{"formula": "CH3OH* dissociation into CH3* and OH* on Ir(111) with 2.9 preadsorbed PF3 per nm²", "case": "periodic surface cell of 1.03 square nanometres", "xc": "harmonic transition-state theory on RPBE//rev-vdW-DF2", "log10 of the forward rate constant in s⁻¹ at 200 °C": -8.5, "log10 of the forward rate constant in s⁻¹ at 300 °C": -4.6, "log10 of the forward rate constant in s⁻¹ at 400 °C": -1.9, "log10 of the reverse reaction rate per site in s⁻¹ at unit coverages and 300 °C": -4.2, "base-10 logarithm of the reaction probability per incident gas molecule at 300 °C, if not blocked by the layer": -21.4}
{"formula": "the reaction Al(CH3)F2* → AlF2* + CH3* on Mo(110)", "xc": "harmonic transition-state theory on rev-vdW-DF2", "remark": "this method missed its lab check on barriers; no saddle, as the path falls straight to the products", "log10 of the forward rate constant in s⁻¹ at 200 °C": 10.0, "log10 of the forward rate constant in s⁻¹ at 300 °C": 10.2, "log10 of the forward rate constant in s⁻¹ at 400 °C": 10.4, "log10 of the reverse reaction rate per site in s⁻¹ at unit coverages and 300 °C": 7.5}
{"formula": "the reaction Hf(CH3O)(MeCp)2(CH3)* → Hf(MeCp)2(CH3)* + CH3O* on Hf/N-terminated HfN(100)", "xc": "harmonic transition-state theory on RPBE//rev-vdW-DF2", "remark": "the reactant is unbound in this method, so this means little", "log10 of the forward rate constant in s⁻¹ at 200 °C": -0.1, "log10 of the forward rate constant in s⁻¹ at 300 °C": 1.9, "log10 of the forward rate constant in s⁻¹ at 400 °C": 3.4}
{"formula": "reaction Ru(dmbd)(CO)3* → Ru(dmbd)(CO)2* + CO* on Ru(10-15) precovered with 1.2 dmbd per nm²", "case": "1.69 nm² cell, dmbd: 2,3-dimethylbutadiene", "xc": "harmonic transition-state theory on optB88-vdW//rev-vdW-DF2", "remark": "the same calculation in rev-vdW-DF2 missed its lab check on clean surfaces' barriers; an adsorbed state may be short-lived; only an estimate, as no saddle converged; may be too fast, as any rise to the separated fragments isn't counted", "log10 of the forward rate constant in s⁻¹ at 200 °C": 8.5, "log10 of the forward rate constant in s⁻¹ at 300 °C": 9.0, "log10 of the forward rate constant in s⁻¹ at 400 °C": 9.4}
{"formula": "reaction Co(Me-amd)2* → Co(CH3NC(CH3)NCH2)(Me-amd)* + H* on Co/Si-terminated CoSi(100) precovered with 2.6 N(CH3)2 per nm²", "case": "1.56 nm² cell, Me-amd: N,N'-dimethylacetamidinate", "xc": "harmonic transition-state theory on optB88-vdW//rev-vdW-DF2", "remark": "the same calculation in rev-vdW-DF2 missed its lab check on clean surfaces' barriers; may be too fast, as any rise to the separated fragments isn't counted", "log10 of the forward rate constant in s⁻¹ at 200 °C": 2.1, "log10 of the forward rate constant in s⁻¹ at 300 °C": 4.1, "log10 of the forward rate constant in s⁻¹ at 400 °C": 5.6, "base-10 logarithm of the reaction probability per incident gas molecule at 300 °C, if not blocked by the layer": 0.0}
{"formula": "conversion of surface-bound cyclo[C(O)CCH2CHCHCCHCH] to cyclo[C(O)CCHCHCHCCHCH] by O adatoms, with OH* as co-product, on Rh(100)", "xc": "harmonic transition-state theory on rev-vdW-DF2", "remark": "this method missed its lab check on barriers", "log10 k_fwd (s⁻¹ per site, unit coverages) at 200 °C": 3.8, "log10 k_fwd (s⁻¹ per site, unit coverages) at 300 °C": 5.4, "log10 k_fwd (s⁻¹ per site, unit coverages) at 400 °C": 6.6, "log10 of the reverse reaction rate per site in s⁻¹ at unit coverages and 300 °C": 4.3}
{"formula": "the reaction Al(iPr-amd)Cl* → Al(iPr-amd)* + Cl* on Al/Cu-terminated θ-CuAl2(101)", "case": "iPr-amd: N,N'-diisopropylacetamidinate", "xc": "harmonic transition-state theory on rev-vdW-DF2", "remark": "this method missed its lab check on barriers", "log10 of the forward rate constant in s⁻¹ at 200 °C": 10.6, "log10 of the forward rate constant in s⁻¹ at 300 °C": 11.2, "log10 of the forward rate constant in s⁻¹ at 400 °C": 11.6, "log10 of the reverse reaction rate per site in s⁻¹ at unit coverages and 300 °C": 12.6}
{"formula": "the reaction Rh(CH2CHCH2)(CO)2* → Rh(CH2CCH2)(CO)2* + H* on Si-terminated MnP-type RhSi(011) (axes b < a < c) precovered with 3.8 N(CH3)2 per nm²", "case": "1.58 nm² cell", "xc": "harmonic transition-state theory on r2SCAN+rVV10//rev-vdW-DF2", "remark": "the same calculation in rev-vdW-DF2 missed its lab check on clean surfaces' barriers; the barrier may be too low, as DFT didn't follow the whole path; may be too fast, as any rise to the separated fragments isn't counted", "log10 of the forward rate constant in s⁻¹ at 200 °C": -5.2, "log10 of the forward rate constant in s⁻¹ at 300 °C": -1.9, "log10 of the forward rate constant in s⁻¹ at 400 °C": 0.5, "base-10 logarithm of the reaction probability per incident gas molecule at 300 °C, if not blocked by the layer": -0.5}
{"formula": "the reaction Mo(cyclo[CCHCHCHCH])* → Mo* + cyclo[CCHCHCHCH]* on Mo/Si-terminated tetragonal MoSi2(110)", "xc": "harmonic transition-state theory on RPBE//rev-vdW-DF2", "remark": "DFT didn't follow the whole path", "log10 of the forward rate constant in s⁻¹ at 200 °C": -11.9, "log10 of the forward rate constant in s⁻¹ at 300 °C": -7.7, "log10 of the forward rate constant in s⁻¹ at 400 °C": -4.7, "log10 of the reverse reaction rate per site in s⁻¹ at unit coverages and 300 °C": 7.3}
{"formula": "the reaction AlH(CH3)2* → AlH(CH3)* + CH3* on Al/Ni-terminated NiAl(110) precovered with 3.2 PF3 per nm²", "case": "0.94 nm² cell", "xc": "harmonic transition-state theory on r2SCAN+rVV10//rev-vdW-DF2", "remark": "the same calculation in rev-vdW-DF2 missed its lab check on clean surfaces' barriers", "log10 of the forward rate constant in s⁻¹ at 200 °C": 9.3, "log10 of the forward rate constant in s⁻¹ at 300 °C": 9.9, "log10 of the forward rate constant in s⁻¹ at 400 °C": 10.4, "log10 of the reverse reaction rate per site in s⁻¹ at unit coverages and 300 °C": 7.4, "base-10 logarithm of the reaction probability per incident gas molecule at 300 °C, if not blocked by the layer": 0.0}
{"formula": "the reaction Al(CH3)ClI* → Al(CH3)I* + Cl* on Al-terminated D023-ZrAl3(110)", "xc": "harmonic transition-state theory on RPBE//rev-vdW-DF2", "log10 of the forward rate constant in s⁻¹ at 200 °C": 11.9, "log10 of the forward rate constant in s⁻¹ at 300 °C": 12.1, "log10 of the forward rate constant in s⁻¹ at 400 °C": 12.2, "log10 of the reverse reaction rate per site in s⁻¹ at unit coverages and 300 °C": 11.1, "log10 γ at 300 °C, γ = reaction probability per gas-surface collision": 0.0}
{"formula": "decomposition of CH3CCH3* into CH3CCH2* and H* over Ni/Si-terminated NiSi(010) (lattice constants ordered b < a < c)", "xc": "harmonic transition-state theory on RPBE//rev-vdW-DF2", "remark": "the barrier may be too low, as DFT didn't follow the whole path", "log10 of the forward rate constant in s⁻¹ at 200 °C": 3.4, "log10 of the forward rate constant in s⁻¹ at 300 °C": 5.0, "log10 of the forward rate constant in s⁻¹ at 400 °C": 6.1, "log10 of the reverse reaction rate per site in s⁻¹ at unit coverages and 300 °C": 5.0}